Calculated properties

Formula  System  Functional  Shortest Fe-O distance to the leaving ligand in the reactant [Å]  Longest iron-oxygen distance to the departing ligand in the reactant [Å]  Total Wiberg-Mayer bond index to the leaving ligand  Σq_Bader over the atoms of the leaving ligand, reactant state [e]  Electronic dissociation energy to unrelaxed fragments [kJ mol⁻¹]
gas-phase reaction Fe(mmp)2 → Fe(mmp) + mmp  mmp: 1-methoxy-2-methyl-2-propoxo  PBE0-D3(BJ)  1.854  2.197  0.65  -0.69  456